Computed values

- a-Ta–Ti–Pb–O (16.1 at.% Ta, 11.3 at.% Ti, 4.8 at.% Pb and 67.7 at.% O): r2SCAN+rVV10 (remark: a learned potential made the glass) electronic dielectric constant 4.63, static dielectric constant 24.9